We ran r²SCAN on the neutral V<sub>O</sub> defect in post-perovskite magnesium metagermanate (oxygen-rich environment) and found that its formation energy is 4.86 eV.